An O atom (bonded to 1 H at 0.99 Å and 2 Al at 1.86 to 1.87 Å; bonded to the added H; 1.3 Å into the amorphous Al2O3 from the interface at the N face (000-1) of GaN) at interstitial H (charge +1; 2.1 Å into the amorphous Al2O3 from the interface at the N face (000-1) of GaN) in a stack of Al2O3 on GaN(0001) was studied in PBEsol ΔSCF on HSE06 geometries (remark: atoms' shifts narrowly missed their lab check; one small model of the interface; the glass has partly ordered; includes a wider rearrangement of the stack), where its core-level O 1s binding-energy shift (relative to the same atom without the defect) equals 1.91 eV, its initial-state part of the O 1s shift (relative to the same atom without the defect) equals 1.50 eV and its final-state (screening) part of the O 1s shift (relative to the same atom without the defect) equals 0.41 eV.
Within r2SCAN+rVV10 on rev-vdW-DF2 geometries, an ordered monolayer of the carboxylic acid C11H5F17O2 (R-COOH → RCOO* + ½ H2, R = 1H,1H,2H,2H-perfluorodecyl) on unfunctionalized RuAl(110) (packing density 2.28 molecules/nm², 2 per supercell) (remark: not checked against measurements; r2SCAN+rVV10's magnetism here may be an artefact) is found to have a reaction energy per molecule (from the uncoated surface and the gas, negative if favourable) of -2.08 eV and a work function of the uncoated surface of 4.82 eV.
Within ωB97X-D3(BJ), the gas-phase reaction Mo(MeCp)(CO)(NO) + SiH(OSiH3)3 → MoH(Si(OSiH3)3)(MeCp)(CO)(NO) (second reactant: a molecular model of a hydride; surface modeled: silica) (remark: the bond is only partly broken in the product) is found to have a H-Si distance (broken bond, in the product) of 1.87 Å, a H-Si Mayer bond order (broken bond, in the product) of 0.29, a Mo-H distance (new bond in the product) of 1.73 Å, a Mo-H Mayer bond order (new bond in the product) of 0.62, a Mo-Si distance (new bond in the product) of 2.44 Å and a Mo-Si Mayer bond order (new bond in the product) of 0.77.
Within a mean-field microkinetic model on r2SCAN+rVV10//rev-vdW-DF2 (worse than guessing on published processes), an ABC-type thermal ALD process for NiAl on Al/Ni-terminated NiAl(110) (A = Ni(CH2CHCH2)Cp, B = Al(CH3)2Cl, C = H2) (doses: 10 Pa for 2 s then 100 Pa for 10 s then 100 Pa for 10 s, with 5 s purges) (remark: this model missed its lab check; the model has no sink for the precursor's carbon, so any that stays limits growth; self-limited growth, off the film's composition, with solid C favoured; not yet steady) is found to have a net Al growth per cycle (200 °C) of 0.55 atoms/nm² and a net Ni growth per cycle (200 °C) of 0.36 atoms/nm².
a freestanding (100)-oriented Hf0.5Zr0.5O2 thin film 6 cation layers thick, cut from the ferroelectric orthorhombic Pca2_1 phase (polar axis ∥ c, Hf–Zr alternating planes, 1×2 cell, bare, 2 Sc on Hf and 1 V_O per 51 Å² cell, dopants one cation layer beneath the surface at the lower-vacuum-level face (as found before doping)) was studied in r2SCAN+rVV10 (remark: not checked against measurements; the doped film is only metastable; the k-mesh can miss a band edge), where its ionisation energy (face with the higher vacuum level before doping) equals 7.59 eV, its ionisation energy (face with the lower vacuum level before doping) equals 7.18 eV, its electron affinity (face with the higher vacuum level before doping) equals 3.80 eV, its electron affinity (face with the lower vacuum level before doping) equals 3.39 eV and its computed band gap (counting any surface states) equals 3.79 eV.
The etch step NF3(g) → 3 F (each on 1 Al) + N (on 1 Al and 1 N), with the surface's Al-N formed, and Al-N, Al-N and Al-N parted (NF3 breaking its N-F bond) on (10-10) face of AlN with no preadsorbed species (simulation box with 0.93 nm² in-plane area) was studied in r2SCAN+rVV10 (remark: crowded by its periodic images), where its highest occupied level of the slab (before the step, relative to vacuum) equals -5.85 eV, its lowest unoccupied level of the slab (before the step, relative to vacuum) equals -2.73 eV and its change in the cell's outward dipole (with the products adsorbed, from the surface before the step) equals -0.68 e Å.
Ag migration by the vacancy mechanism in RuTi (Pm-3m) (on Ru's site, paired with a vacancy of Ru) was studied in RPBE on r2SCAN geometries (remark: not checked against measurements), where its solute-vacancy binding energy (positive if they attract) equals 0.07 eV.
Within PBEsol, grain boundary diffusion of Re along the Σ5 (310)[001] symmetric tilt grain boundary in fcc Ir (remark: the same calculation in r2SCAN missed its lab check; may depend on the cell's width) is found to have a migration barrier of the Re interstitial or interstitialcy (along [1-30]) of 0.91 eV.
Within PBEsol on r2SCAN geometries, the point defect Pd(Zr) in zirconium(III) nitride (ZrN) (Fm-3m) (remark: not checked against measurements) is found to have a solution energy (against bulk Pd and bulk Zr) of 4.80 eV.
A Si dangling bond (backed by three Si, a centre of the Pb family) near the interface of Si(001)/SiO2 interface (0.9 Å into the Si from interface 1, total charge -1, reaction: Si-H + H in a bond of the channel → bare Si + H2) was studied in r2SCAN + harmonic transition-state theory (remark: one path at one site in one model; the bonds that change differ from those named; only H's modes are counted, with one too many at the saddle; no tunnelling; the same calculation in HSE06 missed its lab check), where its kinetic isotope effect on the reverse rate, hydrogen over deuterium (at 125 °C) equals 2.3 and its kinetic isotope effect on the reverse rate, hydrogen over deuterium (at 400 °C) equals 1.8.
the gas-phase abstraction GeH4 + NH2 → GeH3 + NH3 was studied in CCSD(T)//ωB97X-D3(BJ) (remark: the same calculation in ωB97M-V missed its lab check on activation energies; its basis overbinds saddles with such heavy atoms, so the barrier is probably too low), where its activation enthalpy at 298 K (from separated reactants, doublet path) equals 14.4 kJ/mol.
Within r2SCAN+rVV10, the band of the antisymmetric Si-N stretch of N bonded to three Si (mixed with the skeletal bend at Si bonded to three C and N; the higher in wavenumber of 2 such; one mode per cell) at the reacting site after the step SiMe3(NMe2) → SiMe3* + NMe2* on bare β-Si3N4(0001) (1.5 nm² cell) (remark: not checked against measurements; the product may have lower forms) is found to have an infrared intensity (per cell, field normal to the surface) of 14 km/mol.
Within DD-PBE0 on r2SCAN geometries, amorphous Sc2O3 with one added Ir atom (q = -1 e, Fermi level in mid-gap, arithmetic mean over the global-minimum sites of the cells) (remark: not checked against measurements; a learned potential made the glass) is found to have a solution energy (against a free Ir atom) of -2.36 eV.
gaseous Zn(allyl)Cl (name: (allyl)chlorozinc) was studied in G0W0@ωB97X-D3(BJ)//ωB97X-D3(BJ) (remark: not checked against measurements), where its binding energy of occupied level 14 (counted from the highest, with levels of like energy grouped) equals 25.0 eV.
Within RPBE//rev-vdW-DF2, Mo(CO)6* on NH-precovered Mo(321), 10.8 NH nm⁻² (slab area 1.67 × 10⁻¹⁴ cm² per cell) (remark: the same calculation in rev-vdW-DF2 missed its lab check on clean surfaces; an adsorbed state may be short-lived; it binds differently on the clean surface) is found to have a change in adsorption energy from the clean surface (positive if weaker) of 2.55 eV.
Within r2SCAN+rVV10, a gain peak (mostly the antisymmetric deformation of CH3 bonded to C) in the infrared difference spectrum (after less before, reacting groups only, field normal to the surface, 20 cm-1 line width) of the step O-H* + SiMe3(OEt) → O-SiMe2(OEt)* + CH4 on α-cristobalite SiO2(101) with a single-silanol density of 4.9 nm⁻² (computational cell 1.6 nm² in area) (remark: such values missed their lab check in r2SCAN+rVV10; the product may have lower forms) is found to have a harmonic wavenumber of 1479 cm-1.
the reaction of RuO(NH2)2F2 with NH3 to form RuO(NH2)3F and HF in the gas phase was studied in ωB97X-D3(BJ), where its Ru-F distance (reacting bond in the first reactant) equals 1.89 Å, its Ru-F Mayer bond order (reacting bond in the first reactant) equals 0.78, its Hirshfeld charge on the Ru in the first reactant equals 0.87 e, its H-N distance (reacting bond in the second reactant) equals 1.01 Å and its H-N Mayer bond order (reacting bond in the second reactant) equals 1.00.
Within PBEsol, N on Sb's site in zinc-blende GaSb (F-43m) (neutral) (remark: the host's gap nearly or wholly closes in this functional; sensitive to a small gap between the defect's levels) is found to have a stretching force constant between N and Ga (the 4 nearest Ga) of 3.4 eV/Å².
Within LAK on r2SCAN geometries, an O atom (bonded to 1 In and 2 Zn; 2.15 Å from the defect) at interstitial H (charge +1; as a hydroxyl; nearest metals Ga at 2.5 Å, In at 2.7 Å, In at 3.0 Å, Zn at 3.0 Å and Ga at 3.1 Å) in amorphous In-Ga-Zn oxide (In:Ga:Zn = 1:2:1) (remark: such values missed their lab check; a learned potential made the glass) is found to have a quadrupole coupling C_Q of ¹⁷O of 4.42 MHz.
An O atom (bonded to 2 Ga and 1 Zn; 3.03 Å from the defect) at interstitial H (charge +1; as a hydroxyl; nearest metals Ga at 2.2 Å, Ga at 2.4 Å, Ga at 2.6 Å, Ga at 3.1 Å and Zn at 3.3 Å) in amorphous GaZnO_x (Ga/Zn = 2/1) was studied in LAK on r2SCAN geometries (remark: such values missed their lab check; a learned potential made the glass), where its quadrupole coupling C_Q of ¹⁷O equals 4.48 MHz.
An ordered monolayer of the phosphonic acid C8H19O3P (R-PO(OH)2 → RPO3H* + H*, R = octyl, H* on a surface anion) on clean rutile SnO2 (110) surface (packing density 3.11 molecules/nm², 2 per supercell) was studied in rev-vdW-DF2 (remark: this kind of calculation missed its lab check; sensitive to the slab's thickness; a proton has passed between the heads, so the equation gives their average form), where its monolayer thickness (from the uncoated surface's top atom to the molecules', not counting H) equals 7.6 Å.
Within r2SCAN+rVV10 on rev-vdW-DF2 geometries, an ordered monolayer of the thiol C8H18S (R-SH → RS* + ½ H2, R = octyl) on bare WC(0001), ending in W (packing density 3.9 molecules/nm², 2 per supercell) (remark: not checked against measurements) is found to have a reaction energy per molecule (from the uncoated surface and the gas, negative if favourable) of -3.33 eV and a work function of the uncoated surface of 5.15 eV.
diffusion of the O interstitial or interstitialcy along the (0001) twin boundary in WC-type TaN was studied in RPBE (remark: not checked against measurements), where its segregation energy from the same defect in bulk TaN (negative if bound) equals 0.11 eV.
Within r2SCAN on r2SCAN+rVV10 geometries, the reaction W-O + H2S → W-SH + H-O of one molecule with one W-O bond in WO3 with an amorphous structure (min. found across such bonds) (remark: the same calculation in r2SCAN+rVV10 missed its lab check on reaction energies; a learned potential made the glass; its cells are open ones, with large voids; the search is unsure in glasses with a metal; the attacked bond doesn't fully break) is found to have a reaction energy (from the free gas and the empty glass, negative if favourable) of -0.78 eV.